DFT (LDA) predicts that ordered Sc₀.₅In₀.₅N (Pmma, orthorhombic) has a computed E_g of 0.7 eV.